DFT results

mBJ predicts that half-Heusler ScNiBi has a computed minimum direct energy gap of 0.996 eV.
DFT (PBEsol) predicts that cubic perovskite CaTiO3 (optimized from a Cmmm geometry) (remark: doubtful: it includes the strain energy of another functional's geometry) has an energy difference ΔE with respect to the Cmcm phase of 58.50 meV/atom.
HSE06@PBE gives monoclinic BaHf2O5 (C2/m, No. 12) (+0.75% [010] uniaxial strain) a computed bandgap energy of 5.20 eV.
PW91 gives Nb3Mo3NiAl (Pmm2) a DOS near E_F (about ±0.2 eV) of 1.194 states/eV per atom.
DFT (PBE) gives tetragonal CdZn3O2Te2 (P-4m2, No. 115) a mean atomic volume of 20.6 Å³ per atom.
DFT (PBEsol) gives hexagonal IrAgGa6 (P-6m2, No. 187) (under 2 GPa) a change in cell volume of -2.101 %.
SevenNet-l3i5 (machine-learned potential) gives rhombohedral ZnGeN2 (R3m, No. 160) (applied [11-20]–[1-100] shear of +1.5%) a lowest optical-branch frequency at the BZ center (negative for an imaginary mode) of 120.5 1/cm.
DFT (PBE) predicts that cubic MoMg (Pm-3m, No. 221) has a DOS near E_F (about ±0.2 eV) of 1.585 states/eV per atom and an avg. Fermi velocity v_F of 3.672 10⁵ m/s.
PET-OMat-S (machine-learned potential) gives WMoAl10 (P312) a Hill shear modulus of 100.8 GPa, a polycrystalline Young's modulus (Hill) of 244.7 GPa, a C11 of 258.4 GPa, a C12 of 73.86 GPa, a C13 of 81.54 GPa and a C33 of 296.4 GPa.
DFT (PBE) predicts that orthorhombic Pb2Zr2N3F3 (Pmmm, No. 47) has a mean atomic volume of 15.4 Å³ per atom.
DFT (PBEsol) predicts that tetragonal BaZrO3 (I4/mcm, No. 140) has a cell parameter a of 5.911 angstrom, a cell parameter along the c axis of 8.381 angstrom, a volumetric mass density of 6.274 g/cm³, an avg. NN distance r_NN of 2.247 angstrom and a shortest Ba–neighbor distance in the first coordination shell of 2.857 angstrom. When BaZrO3 (cubic, Pm-3m) is measured, the density is 6.26 g/cm³ (theoretical (X-ray) density).
r2SCAN+rVV10 predicts that h-BN (P63/mmc, No. 194) (under 2 GPa) has a cell parameter a of 2.497 angstrom, a cell parameter along the c axis of 6.282 angstrom, a volumetric mass density of 2.430 g/cm³, an avg. NN distance r_NN of 1.442 angstrom, a shortest B–neighbor distance in the first coordination shell of 1.442 angstrom and a distance from B to its farthest first-shell neighbor of 1.442 angstrom. Measurements on BN (hexagonal, P63/mmc) at ambient pressure find a density of 2.27 g/cm³ (theoretical density). Measurements on BN (hexagonal, graphite type, P63/mmc) at ambient pressure find a = 2.51, c = 6.69 Å (298 K).
r2SCAN meta-GGA gives orthorhombic Sn2S3Se (Imm2, No. 44) (-2.4% [100] uniaxial strain) a mean atomic volume of 24.2 Å³ per atom.
DFT (PBE) gives rhombohedral Y4GaN5 (R-3m, No. 166) (at the lattice parameters of Sc4GaN5) an avg. NN distance r_NN of 2.218 angstrom and a mean bond length between the Y site and its 6 nearest neighbours of 2.267 angstrom.
PET-MAD-S 1.6 (machine-learned potential) predicts that trigonal Ga2PAs (P3m1, No. 156) (ordering with P3m1 symmetry, 17% of pairs unlike) has an enthalpy of formation of -0.47 eV atom⁻¹.
rSCAN gives wurtzite MgTe (P63mc, No. 186) ((0001) biaxial strain, ε = +1.5%) a hole effective mass m_h* harmonically averaged over directions of 0.443 mₑ.
DFT (PBE) gives Hf3W3C5 (Cm) a DOS near E_F (about ±0.4 eV) of 0.360 states/eV per atom.
SCAN predicts that B2 AlPd has a Voigt-Reuss-Hill Poisson ratio ν_VRH of 0.336, a longitudinal wave velocity of the polycrystalline aggregate of 5.779 km s⁻¹, an aggregate shear-wave velocity V_S of 2.875 km s⁻¹ and a Debye temperature (elastic) of 399.1 K.
revTPSS predicts that tetragonal InAgZr2O6 (I-42m, No. 121) (at the lattice parameters of InAgTi2O6) has a conduction-band effective mass of 0.33 mₑ.
DFT (PBEsol) predicts that GaAl2Sb2As (Cm) has a mean bond length between the Sb site and its 4 nearest neighbours of 2.636 angstrom.
HSE06@PBE gives RbInTe2 (I4/mcm) a computed bandgap energy of 1.73 eV.
r2SCAN meta-GGA predicts that ZrV4N5 (Immm) (+2.4% uniaxial strain along [100]) (remark: doubtful) has a strain-induced change in total energy of 6.108 meV/atom.
SevenNet-0 (machine-learned potential) predicts that EuPbSeTe (R3m) has a Hill shear modulus of 18.93 GPa, a polycrystalline Young's modulus (Hill) of 48.89 GPa, a C11 of 60.85 GPa, a C12 of 22.88 GPa, a C13 of 31.02 GPa and a C33 of 59.79 GPa.
DFT (PBE) predicts that rhombohedral Ge9Si (R3m, No. 160) ((10-10) biaxial strain, ε = -1.5%) has a cell parameter a of 4.055 angstrom, a cell parameter along the c axis of 48.78 angstrom, a volumetric mass density of 4.945 g/cm³, an avg. NN distance r_NN of 2.447 angstrom, a shortest Ge–neighbor distance in the first coordination shell of 2.400 angstrom and a distance from Ge to its farthest first-shell neighbor of 2.477 angstrom.